Simulation summary

## wurtzite-structure Al0.75Sc0.25N containing 4.17 at.% zinc and 4.17 at.% zirconium relative to total cations, stress-free, one quasi-random Al32Sc12Zr2Zn2N48 cell
r2SCAN+rVV10 results
ECN(Al): 4.0
average bond length of Al: 1.903 angstrom
ECN(Zr): 4.0
average bond length of Zr: 2.056 angstrom
ECN(Sc): 4.0
average bond length of Sc: 2.078 angstrom

## polar o-phase Hf0.5Zr0.5O2 (Pca2_1) doped with Al on 6.25% of cation sites, with 1.56% of the O sites vacant for charge compensation and a further 3.12% vacant uncompensated, stress-free, one quasi-random Hf15Zr15Al2O61 cell
r2SCAN+rVV10 results
ECN(Al): 5.0
average bond length of Al: 1.906 angstrom
ECN(Hf): 6.4
average bond length of Hf: 2.125 angstrom
ECN(Zr): 6.4
average bond length of Zr: 2.137 angstrom

## wurtzite-structure AlN with 27.1% of its cation sites occupied by Sc, (0001) film at 0% biaxial strain, one quasi-random Al35Sc13N48 cell
r2SCAN+rVV10 results
ECN(Al): 4.0
average bond length of Al: 1.903 angstrom
ECN(Sc): 4.0
average bond length of Sc: 2.071 angstrom
ECN(N): 3.8
average bond length of N: 1.933 angstrom

## wurtzite AlN with Mg on 8.33% of the cation sites and Si on 8.33% of the cation sites, (0001) film at +1% biaxial strain, one quasi-random Al40Mg4Si4N48 cell
r2SCAN+rVV10 results
ECN(Al): 3.9
average bond length of Al: 1.895 angstrom
ECN(Mg): 4.0
average bond length of Mg: 2.036 angstrom
ECN(Si): 3.9
average bond length of Si: 1.787 angstrom

## wurtzite-structure Al0.75Sc0.25N containing 8.33 at.% magnesium and 8.33 at.% zirconium relative to total cations, stress-free, one quasi-random Al28Sc12Zr4Mg4N48 cell
r2SCAN+rVV10 results
ECN(Al): 3.9
average bond length of Al: 1.906 angstrom
ECN(Zr): 4.0
average bond length of Zr: 2.060 angstrom
ECN(Sc): 4.0
average bond length of Sc: 2.085 angstrom

## wurtzite Al0.67Sc0.33N with In on 2.08% of the cation sites, stress-free, one quasi-random Al31Sc16InN48 cell
r2SCAN+rVV10 results
ECN(Al): 4.0
average bond length of Al: 1.909 angstrom
ECN(Sc): 4.0
average bond length of Sc: 2.074 angstrom
ECN(In): 4.0
average bond length of In: 2.121 angstrom

## rock-salt AlN doped with 16.7 at.% Gd (cation basis), stress-free, one quasi-random Al40Gd8N48 cell
r2SCAN+rVV10 results
ECN(Al): 5.2
average bond length of Al: 2.031 angstrom
ECN(Gd): 5.7
average bond length of Gd: 2.309 angstrom
ECN(N): 4.9
average bond length of N: 2.054 angstrom

## polar orthorhombic (Pca21) Hf0.5Zr0.5O2 with Al on 6.25% of the cation sites and compensating vacancies on 1.56% of the O sites, clamped to the polar phase's (111) plane at +2% biaxial strain, in its own lowest orientation, one quasi-random Hf15Zr15Al2O63 cell
r2SCAN+rVV10 results
ECN(Al): 5.1
average bond length of Al: 1.910 angstrom
ECN(Hf): 6.5
average bond length of Hf: 2.127 angstrom
ECN(Zr): 6.4
average bond length of Zr: 2.137 angstrom